According to r2SCAN, a Ga atom (bonded to 5 O; 3.49 Å from the defect) at an O vacancy holding two H (charge +2; as one H on metal and a hydroxyl; the missing O was bonded to 3 Ga and 1 Zn; nearest metals Ga at 1.8 Å, Ga at 2.0 Å, Ga at 2.4 Å, Zn at 2.7 Å and Ga at 3.5 Å) in amorphous In-Ga-Zn-O (In:Ga:Zn = 1:4:1) (remark: such values missed their lab check; a learned potential made the glass) has a nuclear quadrupole coupling constant C_Q of ⁷¹Ga of 16.0 MHz and a quadrupole asymmetry parameter η of 0.79.
At the r2SCAN level, a Ga atom (bonded to 5 O; 3.71 Å from the defect) at an O vacancy (charge +2; the missing O was bonded to 1 In and 2 Ga; nearest metals Ga at 2.5 Å, In at 2.7 Å, In at 3.4 Å, Ga at 3.6 Å and Ga at 3.7 Å) in amorphous In-Ga oxide (In:Ga = 1:5) (remark: such values missed their lab check; a learned potential made the glass; includes a lasting rearrangement of the glass; the sign means little, as η is near 1) shows a nuclear quadrupole coupling constant C_Q of ⁷¹Ga of 15.2 MHz and a quadrupole asymmetry parameter η of 0.96.
At the HSE06 on r2SCAN geometries level, a Ga atom (with a share of the trapped electrons; neighbours O at 1.88, 1.94 and 1.94 Å; nearest metal Ga at 2.41 Å; 3.41 Å from the defect) at interstitial H (charge -1; as a hydroxyl; nearest metals Ga at 2.4 Å, Ga at 2.5 Å, Ga at 2.7 Å, Ga at 3.3 Å and Ga at 3.3 Å) in amorphous Ga2O3 (remark: such values missed their lab check; a learned potential made the glass; metals trap two of the electrons; includes a lasting rearrangement of the glass) shows a nuclear quadrupole coupling constant C_Q of ⁷¹Ga of 27.1 MHz and a quadrupole asymmetry parameter η of 0.78.
At the r2SCAN with semicore states level, a Ga atom (bonded to 4 O at 1.83 to 1.86 Å) in amorphous Ga-Zn oxide (Ga:Zn = 1:1) (defect-free, quenched sample 7) (remark: such values missed their lab check; a learned potential made the glass) shows a nuclear quadrupole coupling constant C_Q of ⁷¹Ga of -8.4 MHz.
At the HSE06 on r2SCAN geometries level, a Ga atom (bonded to 4 O; 3.40 Å from the defect) at an O vacancy holding two H (charge +2; as one H on metal and a hydroxyl; the missing O was bonded to 2 In and 1 Ga; nearest metals In at 2.0 Å, In at 2.1 Å, Ga at 2.8 Å, Ga at 3.0 Å and Ga at 3.4 Å) in amorphous In-Ga-Zn-O (In:Ga:Zn = 3:2:1) (remark: such values missed their lab check; a learned potential made the glass) shows a nuclear quadrupole coupling constant C_Q of ⁷¹Ga of 20.8 MHz.
According to LAK on r2SCAN geometries, a Ga atom (bonded to 4 O at 1.83 to 1.86 Å) in amorphous In-Ga-Zn-O (In:Ga:Zn = 1:2:1) (defect-free, quenched sample 8) (remark: such values missed their lab check; a learned potential made the glass) has a nuclear quadrupole coupling constant C_Q of ⁷¹Ga of 9.7 MHz.